Computed values

crystal & case & method & remark & activation barrier (from the adsorbed state) [eV] & transition-state energy (relative to the separated reactants) [eV] & reverse barrier (from the adsorbed products) [eV] & overall barrier (largest rise from any state to a later one, desorption included) [eV] \\
\hline
amorphous SiO2 surface with 4.1 OH nm⁻² & etch step (*O)3Si(OH) + HF(g) + HF(g) → (*O)3SiF + HF(g) + H2O(g) (HF replacing OH, with a second HF as the proton's relay), starting geometry around one Si atom: Si-O bonds of 1.59, 1.61, 1.64 and 1.65 Å, in a cell of 1.45 nm² & r2SCAN+rVV10 & this method missed its lab check on barriers; one patch of a glass that a learned potential made; one site of one small amorphous model; the surface is metastable, as it has a lower form & 1.16 & -0.31 & 0.69 & 1.30 \\